Calculated properties

crystal	symmetry	case	functional	remark	result
SnS2	P-3m1	1T polytype, shear on the (0001) plane along [2-1-10], all other stress components relaxed	r2SCAN+rVV10	the indices depend on the axes' setting, which may be turned 180° about c from the usual one	stored elastic energy under 1.4% shear deformation 0.1 meV per atom; stored elastic energy under 3.5% shear deformation 0.8 meV per atom; stored elastic energy under 5.2% shear deformation 1.7 meV per atom; stored elastic energy under 6.1% shear deformation 2.2 meV per atom; stored elastic energy under 7% shear deformation 2.7 meV per atom; stored elastic energy under 7.8% shear deformation 3.2 meV per atom
amorphous In-Ga-Zn oxide (In:Ga:Zn = 1:4:1)	-	Ga atom (bonded to 4 O; 3.54 Å from the defect) at an O vacancy holding two H (charge 0; as two H on metals; the missing O was bonded to 2 Ga and 1 Zn; nearest metals Ga at 1.8 Å, Ga at 2.4 Å, Zn at 2.6 Å, Ga at 3.0 Å and Ga at 3.6 Å)	DFT (r2SCAN)	such values missed their lab check; a learned potential made the glass; includes a lasting rearrangement of the glass	⁷¹Ga quadrupolar coupling constant C_Q 20.2 MHz; EFG asymmetry parameter η 0.85
amorphous indium zinc oxide with an atomic In:Zn ratio of 5:1	-	O atom (neighbours In at 2.11 Å (which has 5 O), In at 2.14 Å (5 O), In at 2.20 Å (5 O); 3.22 Å from the defect) at an O vacancy (charge +2; the missing O was bonded to 3 In; nearest metals In at 2.3 Å, In at 2.5 Å, In at 3.0 Å, In at 3.6 Å and In at 3.7 Å), broadened by 1 eV, energy scale aligned to the experimental peak of ZnO	LAK with a full core hole on r2SCAN geometries	such values missed their lab check; a learned potential made the glass; includes a lasting rearrangement of the glass	rising-edge energy at 0.25 Mb in the O K-edge absorption spectrum 530.76 eV; center of gravity of the O K-edge absorption from 528 to 548 eV 538.00 eV; O K-edge XAS peak position (1st of 6 peaks) 531.9 eV; hν at the 2nd of 6 O K-edge absorption maxima 533.5 eV; O K-edge absorption peak energy (3rd of 6 peaks) 535.4 eV; 4th peak energy in O K-XANES (of 6 peaks) 537.2 eV
amorphous InGaZnO4 with 6.9 OH per nm²	-	reaction O-H* + Sn(OMe)4 → O-Sn(OMe)3* + MeOH (first ligand exchange), 1.16 nm² cell	transition-state theory on r2SCAN+rVV10	this method missed its lab check on barriers; one patch of a glass that a learned potential made; the products lie above the transition state	log10 of the rate constant (s⁻¹) for reaction from the adsorbed state at 100 °C 5.8; log10 of the rate constant (s⁻¹) for reaction from the adsorbed state at 200 °C 6.9; log10 of the rate constant (s⁻¹) for reaction from the adsorbed state at 300 °C 7.7; log10 of the rate constant (s⁻¹) for reaction from the adsorbed state at 400 °C 8.1